| Compound | Symmetry | Case | Functional | Remark | Result |
|---|---|---|---|---|---|
| a-InGaZnO (In:Ga:Zn = 2:1:3) | - | O atom (bonded to 1 In, 1 Ga and 1 Zn; 2.93 Å from the defect) at an O vacancy holding one H (charge -1; as H on metal; the missing O was bonded to 2 In, 1 Ga and 1 Zn; nearest metals In at 1.8 Å, In at 2.2 Å, Ga at 2.4 Å, Zn at 2.8 Å and Zn at 3.4 Å) | HSE06 on r2SCAN geometries | such values missed their lab check; a learned potential made the glass; it may ionize in a larger cell; metals trap two of the electrons, and in HSE06 such forms are almost never as stable as charge +1; includes a lasting rearrangement of the glass | ¹⁷O C_Q 4.78 MHz |
| ZrSiO4 | I41/amd | F on O's site, net spin 1 μB at charge 0 and 0 μB at charge -1, in a metastable form at charge 0 | r2SCAN | one charge is never the lowest (negative U) | generalized coordinate change ΔQ, charge states 0/-1 2.27 amu^½ Å; maximum atomic displacement between charge states 0 and -1 0.19 angstrom |
| the gas-phase ligand exchange CrO2Cl2 + SiH2Cl2 → CrH(O)2Cl + SiHCl3 | - | - | ωB97M-V//ωB97X-D3(BJ) | not checked against measurements | activation enthalpy at 298 K relative to the separated reactants on the singlet surface 101.8 kJ/mol |
| α-AlF3, (11-20) surface | - | reaction Al* + 3 F* + 2 SiBr4(g) → Al vacancy + AlFBr2(g) + 2 SiFBr3(g) at a top Al atom (originally bonded to 5 F), A = 1.39 nm² per surface cell | RPBE//r2SCAN+rVV10 | r2SCAN+rVV10 missed its lab check on which materials etch | ΔE_rxn per atom removed (overall reaction) 1.71 eV |
| interstitial N at the coincidence interface of Si-terminated NiSi2(111) with N-terminated TiN(111) | - | one solute atom per 0.88 nm², matched at 7:12 surface cells, rotated by 10.9°, TiN strained by -2.8% and -2.8% | RPBE | the same calculation in r2SCAN missed its lab check; an idealized interface, with no sites tried inside the TiN; the fracture surfaces are metastable; the conductor would break within itself first | free-surface minus interface segregation energy per solute atom (Rice-Wang, negative = embrittling), with the solute on the NiSi2 fracture surface -0.34 eV |
| θ-Al2O3 | C2/m | vacancy of O, on the O site with 3 Al neighbours at a mean 1.83 Å, net spin 1 μB at charge +1 and 0 μB at charge 0, in a metastable form at charge 0 | HISS | one charge is never the lowest (negative U); this method missed its lab check | (0/+) thermodynamic transition level above the valence band edge 4.13 eV; (0/+) thermodynamic transition level below the conduction band edge 3.70 eV |
| the gas-phase reaction MoCp2 + Si(OH)(CH3)(OSiH3)2 → MoH(OSi(CH3)(OSiH3)2)Cp2 | - | second reactant: a molecular model of a silanol beside a methyl; surface modeled: a low-k organosilicate | ωB97M-V//ωB97X-D3(BJ) | not checked against measurements | heat of reaction ΔH at 298 K -114.3 kJ/mol; ΔG_r at 1 bar and 100 °C -26.5 kJ/mol; ΔG_r at 1 bar and 200 °C -3.4 kJ/mol; ΔG_r at 1 bar and 300 °C 19.5 kJ/mol; ΔG_r at 1 bar and 400 °C 42.2 kJ/mol |
| Co/Si-terminated CoSi2(110) with one Co atom 1.9 Å below the surface replaced by Ti | - | Ti moves off-site on relaxation | rev-vdW-DF2 | this method missed its lab check on pure metals; metastable, as the impurity lies lower away from the site | Ti-for-Co substitutional energy E_subst (reference states: pure solid Ti, pure ferromagnetic solid Co) 1.28 eV |